Within HSE06 ΔSCF on r²SCAN+rVV10 geometries, a surface Si atom (bonded to 4 Si; 2.0 Å below the adsorbate-free surface's top heavy atom; one of 2 alike) beside reacted BCl3 (split into BCl2 (on Si) and Cl (on Si)) on clean Si(111)-(2×2) adatom–rest-atom surface (coverage 0.65 per nm²) (remark: its lab check passed, but had no case like this; the real surface's full reconstruction is left out; other products may be lower) is found to have a core-level Si 2p3/2 binding energy (from the vacuum level of the adsorbate-free surface, calibrated to one measured line) of 103.95 eV and a core-level Si 2p3/2 binding-energy shift (relative to the substrate's own line) of -0.16 eV.